First-principles data

wolframite-type ScTaO$_4$ (1 1 0), 7.3 Å film; r²SCAN; EA: 3.05 eV
cubic NaSrAs (1 1 0) in F$\bar{4}$3m, 7.6 Å film; revTPSS; EA: 2.70 eV
Sr2SnO2S2 in C2/m, (010) surface, 9.5 Å film; TASK; EA: 0.48 eV
orthorhombic Fr$_2$Se$_3$ (1 1 0) in Cmc2$_1$, 13.0 Å film; r²SCAN; EA: 2.46 eV
monoclinic Be$_2$HgZnS$_4$ (0 1 0) in Cm, 7.3 Å film; HSE06; EA: 3.37 eV
Ti2SnO6 in P-31m, (10-10) surface, 13.0 Å film; r²SCAN+D3(BJ)-ATM; EA: 4.69 eV
tetragonal Li$_4$UO$_5$ (1 1 0) in I4/m, 4.7 Å film; TASK; EA: 2.58 eV
monoclinic CoSBr in C2/m, nanosheet, 2 layers; r²SCAN; EA: 4.89 eV
orthorhombic Sr$_2$ZnPAs (1 0 0) in Cmc2$_1$, 4.2 Å film; HISS; EA: 2.17 eV
orthorhombic BeZnTe$_2$ (0 1 0) in Pmc2$_1$, 21.4 Å film; PBEsol; EA: 3.34 eV
monoclinic Ca$_2$ScOsO$_6$ (0 1 0) in P2$_1$/c, 11.2 Å film; HSE06 (remark: not the ground state); EA: 3.70 eV
tetragonal Cd$_2$SnGeP$_4$ (1 0 0) in I$\bar{4}$, 11.6 Å film; PBEsol; EA: 4.13 eV
monoclinic YAl$_3$O$_6$ (1 0 0) in C2/c, 9.6 Å film; LDA; EA: 2.66 eV
triclinic In$_2$SiS$_3$ in P$\bar{1}$, nanosheet, 2 layers; r²SCAN+rVV10; EA: 2.96 eV
AuCoS2 in P63/mmc, (11-20) surface, 5.0 Å film; HSE06; EA: 5.33 eV
Hf2ZrTiSe8, sheet; r²SCAN; EA: 5.24 eV
orthorhombic In$_3$Ga$_2$As$_3$Sb$_2$ (0 1 0) in Imm2, 4.3 Å film; r²SCAN+D3(BJ); EA: 4.10 eV
orthorhombic Pb$_2$SnS$_3$ (0 0 1) in Immm, 12.4 Å film; HSE06; EA: 2.89 eV
tetragonal RaSr$_2$F$_6$ (1 0 0) in I4/mmm, 6.3 Å film; HSE12; EA: 0.69 eV
monoclinic MgCd$_2$STe$_2$ (0 1 0) in Cm, 4.4 Å film; HSE06; EA: 3.10 eV
tetragonal CdHg$_4$Se$_4$Te (1 0 0) in I$\bar{4}$m2, 8.8 Å film; PBEsol; EA: 4.64 eV
tetragonal Pb$_3$SnS$_2$Se$_2$ (1 1 0) in P4/mmm, 8.9 Å film; r²SCAN; EA: 3.53 eV
monoclinic BiAs$_3$S$_6$ in P2$_1$/m, nanosheet, 2 layers; r²SCAN+rVV10+SOC; EA: 4.48 eV
Cu2CrS4 in I-42m, sheet, 2 layers; optB88-vdW; EA: 5.23 eV
cubic Ta$_4$SiSe$_8$ (0 0 1) in F$\bar{4}$3m, 10.3 Å film; rVV10; EA: 4.35 eV
InTe in R-3m, sheet, 2 layers; vdW-DF2; EA: 5.16 eV
monoclinic PbCd$_2$ZnSe$_4$ (0 1 0) in Cm, 4.2 Å film; LDA; EA: 3.32 eV
tetragonal Li$_2$PbGeSe$_4$ (1 0 0) in I$\bar{4}$2m, 10.3 Å film; revTPSS; EA: 4.16 eV
cubic Fr$_2$PdBr$_6$ (1 1 1) in Fm$\bar{3}$m, 12.4 Å film; r²SCAN; EA: 5.18 eV
pyrite-type MgTe$_2$ (1 1 0) in Pa$\bar{3}$, 12.4 Å film; HSE06@PBE; EA: 3.57 eV
rhombohedral MgCoO$_3$ (0001) in R$\bar{3}$, 9.0 Å film; HSE03; EA: 6.87 eV
Ga5As3Sb2 in I-4m2, (100) surface, 6.2 Å film; HSE06; EA: 4.53 eV